DFT results

tetragonal Y4Rh3Pd (#123), neutral rhodium on the palladium site, supercell size: 32 atoms / optB88-vdW / density of states within about 0.4 eV of the Fermi energy: 0.514 states/eV per atom
rhombohedral La8GeSe4S3 (#166) / HSE06 / density of states within about 0.4 eV of the Fermi energy: 0.396 states/eV per atom
tetragonal Ru4Pt3 (#139), neutral ruthenium on the platinum site (next to 8 Pt and 4 Ru), supercell size: 35 atoms / r2SCAN+D3(BJ)-ATM / density of states within about 0.4 eV of the Fermi energy: 0.902 states/eV per atom
ScZn2Ga (P4/mmm), Pb substituting for Ga, 1 in 8 / HSE06 / density of states within about 0.4 eV of the Fermi energy: 0.417 states/eV per atom